| crystal | case | functional | remark | shift in electron barrier height (positive if the EWF increases) [eV] |
|---|---|---|---|---|
| lanthanum substituted for titanium in a stack of orthorhombic Hf0.5Zr0.5O2 sandwiched between TiN(111) electrodes with 5.6 extra oxygen atoms per square nanometer | in the interfacial atomic layer of the electrode at interface 1, 3 N and 3 O nearest neighbours, areal density 6.3×10¹³ cm⁻² | LAK | one site in one model; the oxide holds a little charge at the Fermi level; only its sign was checked against measurements | 0.17 |
| Al on Hf's site in a stack of monoclinic HfO2(010) between TiN(001) electrodes with 7.5 more O per nm² | 3.4 Å from the electrode's outer plane at interface 1, in the monoclinic HfO2, at a site bonded to 7 O, 9.4×10¹³ per cm² | hybrid DFT (HSE06) | one site in one model; the defect moves or rebonds away from this site; includes a wider rearrangement of the stack; another form of the defect shifts it differently; only its sign was checked against measurements | 0.10 |